## one adsorbed B atom on an Cu(111) substrate
transition-state theory on PBEsol with r2SCAN+rVV10's prefactor results
remark: the same calculation in r2SCAN+rVV10 missed its lab check on barriers; only a scale, as the barrier is under 3 kT
rate per path of hopping in the easiest direction (25 °C): 8.1e+11 s⁻¹
rate per path of hopping in the easiest direction (100 °C): 1.3e+12 s⁻¹
rate per path of hopping in the easiest direction (250 °C): 2.2e+12 s⁻¹
rate per path of hopping in the easiest direction (400 °C): 2.9e+12 s⁻¹